Calculated properties

cubic Li₃Pb [Fm3̄m, No. 225]
functional: r2SCAN+rVV10
net spin moment: 0.0 Bohr magnetons per atom

monoclinic Zn₈MnAl₁₅O₃₂ [C2/m, No. 12]
functional: r2SCANh
E_f: -2.9 eV per atom

YAgO2 [R-3m]
functional: r2SCAN
volume: 16 A^3/atom

rhombohedral Sr₂Zr₇O₁₆ [R3̄, No. 148], Mg in an interstitial position (Mgᵢ)
functional: the study of a defect (r2SCAN, against HSE06's band edges)
defect formation energy for a midgap Fermi level, minimized over the allowed atomic chemical potentials: -0.57 eV
interstitial formation energy at mid-gap (elemental reference): -1.07 eV